Calculated properties

TaNbCSe2, sheet, two layers, parallel, Se over Se | r²SCAN+D3(BJ) (remark: doubtful) | N(E) within ~0.2 eV of EF 0.227 states/eV per atom
Zn₄TeSSe₂ in I4̄, superlattice period 1 + 1 | HSE | E_f -0.80 eV atom⁻¹